First-principles data

decomposition of surface-bound NH3 to surface-bound NH2 and H on Ru(0001) with 5.9 coadsorbed C2H5 per nm², in-plane cell area 1.02 nm² by RPBE//rev-vdW-DF2 (remark: not checked against measurements) -> reaction energy (each species adsorbed separately) 0.06 eV
fluorinated (111) surface of cubic bixbyite In2O3, 3.4 F atoms/nm², ligand transfer F* + Ga(NMe2)3 → NMe2* + GaF(NMe2)2, which hands NMe2 to a top In atom (originally bonded to 3 O and 3 F), surface area of 1.78 nm² per cell by HSE06-D3(BJ)//r²SCAN+rVV10 (remark: not checked against measurements) -> reaction energy (from the separated reactants to the separated products, in the surface's lowest form found) -0.04 eV
the reaction HfH(cyclo[CCHCHCHCH])Cl* → HfH(cyclo[CCHCHCHCH])* + Cl* on Hf/N-terminated HfN(100) by RPBE//rev-vdW-DF2 (remark: this method puts whole depositions too far uphill) -> reaction energy (each species adsorbed separately) 0.47 eV
W(110) with 0.9 Br per nm² on its terrace, etch step *WBr4 + *Br → WBr5(g) (the W is an adatom, and takes Br from the terrace), 1.13 nm² cell by r²SCAN+rVV10 (remark: not checked against measurements; the open-shell product is less sure) -> reaction energy (to the separated products) 7.89 eV